DFT results

r2SCAN run on Ti4W2C3S3 (space group C2/c) finished: density of states at the Fermi level = 0.34 per eV per atom